Calculated properties

crystal, symmetry, method, remark, high-frequency dielectric constant
Cu1 O4 S1, "Pnma, No. 62", PBE0, -, 2.94
Ba1 O5 Tm2 Zn1, "Pnma, No. 62", HSEsol, -, 3.99
CdCl2-type NiCl₂, "R-3m, No. 166", DFT (PBE), -, 4.19
wulfenite (PbMoO₄), "I4₁/a, No. 88", revPBE+D3, D3 may have made this false, 5.12